Simulation summary

Calculations on a (1 0 0)-oriented ordered GaAs0.8Sb0.2 surface (space group No. 82) (thickness t = 18.2 Å) with PBEsol yield an ionization potential of 4.7 eV.
With vdW-DF-cx, we obtain for Zr2TiGa2 (space group C2/m) a mean density of states in a window of roughly ±0.4 eV centred on E_F of 0.939 states/eV per atom.
Calculations on a (1 0 0)-oriented ScGdSi surface (space group No. 139) (thickness t = 8.3 Å) with PBEsol yield a magnetization M of 2.7 μB per atom.
With r²SCAN, we obtain for Ta substituting for Sn in δ-AuSn (space group P63/mmc) (1 in 16) a mean density of states in a window of roughly ±0.4 eV centred on E_F of 0.402 states/eV per atom.
With HSE12, we obtain for AuPd5 (space group No. 12) a calculated band gap of 0.0 eV.
Calculations on Ru3Ir2Ni (space group P3m1) with PBEsol (remark: without LO-TO splitting) yield a highest optical phonon frequency at Γ of 275 1/cm.
With LDA, we obtain for Hf3Pd2Si4 (space group No. 12) (remark: doubtful: it includes the strain energy of another functional's geometry) a formation energy of -0.8 eV/atom.
With r²SCAN, we obtain for a (1 1 0)-oriented WTa5 surface (space group No. 123) (thickness t = 6.9 Å) a mean density of states in a window of roughly ±0.2 eV centred on E_F of 1.121 states/eV per atom.